Calculated properties

Task: estimate the PBEsol ΔSCF on r2SCAN+rVV10 geometries result for a Si atom (in C3H9O3Si; bonded to 3 C, and to O of the surface) of the adsorbed product of the step O-SiMe3* + O3 → O-SiMe2(CH2-OOOH)* (earlier: SiMe3(NMe2) binds at O-H and loses NMe2 as HNMe2) on (101)-oriented α-cristobalite SiO₂ with a single-silanol surface concentration of 4.9 × 10¹⁴ cm⁻² (surface coverage 0.61 nm⁻²) (remark: not checked against measurements; the product may have lower forms).
Answer: Si 2p3/2 binding energy shift with respect to Si bound to one N and 3 C in gaseous (dimethylamino)trimethylsilane 0.79 eV

Q: What does r2SCAN ΔSCF on r2SCAN+rVV10 geometries give for a Si atom (bonded to 2 H and 2 N, and to Si of the surface) of intact adsorbed SiH2(NMe2)2 on bare Si(100), with buckled dimers (p(2×2)) (coverage 0.85 per nm²) (remark: not checked against measurements; partly dissociated, with a bond stretched by over 18%)?
A: The core-level Si 2p3/2 binding-energy shift (relative to Si bonded to 2 H and 2 N in gaseous SiH2(NMe2)2) is -0.75 eV, the initial-state part of the Si 2p3/2 shift (relative to Si bonded to 2 H and 2 N in gaseous SiH2(NMe2)2) is 1.89 eV and the final-state (screening) part of the Si 2p3/2 shift (relative to Si bonded to 2 H and 2 N in gaseous SiH2(NMe2)2) is -2.64 eV.

Q: What does r2SCAN ΔSCF on r2SCAN+rVV10 geometries give for a Si atom (in H8NSi3; bonded to 2 H and N, and to O of the surface) of reacted trisilylamine (split into H8NSi3 (on O) and H (on Ga)) on amorphous InGaZnO4 with 6.9 OH per nm² (coverage 0.86 per nm²) (remark: not checked against measurements; one small patch, and a learned potential made the glass; the surface is metastable, as it has a lower form; other products may be lower)?
A: The Si 2p3/2 core-level shift (CLS) referenced to Si coordinated by 3 H and N in gas-phase SiH₃(NSi₂H₆) is -0.94 eV, the initial-state part of the Si 2p3/2 shift (relative to Si bonded to 3 H and N in gaseous SiH3(NSi2H6)) is 0.14 eV and the final-state (screening) part of the Si 2p3/2 shift (relative to Si bonded to 3 H and N in gaseous SiH3(NSi2H6)) is -1.08 eV.

Task: estimate the HSE06 ΔSCF on r2SCAN+rVV10 geometries result for a Si atom (bonded to 3 H and Si) of intact adsorbed Si2H6 on hydroxylated monoclinic HfO2(-111), with 2.3 terminal OH and 2.3 bridging OH per nm² (coverage 0.76 per nm²) (remark: not checked against measurements).
Answer: ΔEB(Si 2p3/2) relative to Si coordinated by 3 H and one Si in Si₂H₆ gas -1.81 eV

Task: estimate the r2SCAN ΔSCF on r2SCAN+rVV10 geometries result for a Si atom (in C2H6ClSi; bonded to 2 C and Cl, and to O of the surface) of reacted SiMe2Cl2 (split into C2H6ClSi (on O and Ru) and Cl (on Ru)) on Ru(0001) slab with an ordered (2×2) overlayer of O adatoms in threefold hcp positions (¼ monolayer) (surface coverage 0.99 nm⁻²) (remark: not checked against measurements; other products may be lower).
Answer: core-level Si 2p3/2 binding-energy shift (relative to Si bonded to 2 C and 2 Cl in gaseous SiMe2Cl2, after adding the adsorbate-free surface's work function) -1.51 eV, initial-state part of the Si 2p3/2 shift (relative to Si bonded to 2 C and 2 Cl in gaseous SiMe2Cl2, after adding the adsorbate-free surface's work function) 0.42 eV and final-state (screening) part of the Si 2p3/2 shift (relative to Si bonded to 2 C and 2 Cl in gaseous SiMe2Cl2, after adding the adsorbate-free surface's work function) -1.93 eV

Q: What does HSE06 ΔSCF on r2SCAN+rVV10 geometries give for a Si atom (bonded to N and 3 C) of intact adsorbed SiMe3(NMe2) on amorphous Al₂O₃ with 7.2 OH groups/nm² (surface coverage 0.90 nm⁻²) (remark: not checked against measurements; one small patch, and a learned potential made the glass; the surface is metastable, as it has a lower form)?
A: The Si 2p3/2 binding energy shift with respect to Si bound to one N and 3 C in gaseous (dimethylamino)trimethylsilane is 0.50 eV.